Calculated properties

Crystal; Symmetry; System; Functional; Result
C15H13N3O3; P-1, no. 2; -; HSE06; calculated band gap 2.47 eV
CaScCu2Ga2; P-3m1; -; r2SCAN; cell volume per atom 18.5 A^3/atom
Tl3InSb2Se6; C2/m; 121Sb Mössbauer spectrum; r2SCAN+rVV10; "antimony isomer shift referenced to InSb -7.92 mm/s; eQV_zz(Sb) -0.13 mm/s; V_zz at the Sb nucleus 0.31 ×10²¹ V/m²; Sb quadrupolar asymmetry parameter η_Q 0.54"
I6LiPb2Tl; R3, no. 146; -; r2SCAN+rVV10; "ΔE_hull 49 meV per atom; cohesion energy 2.70 eV/atom; volumetric mass density 5.66 g/cm^3; ΔE_f with SOC -0.741 eV/atom"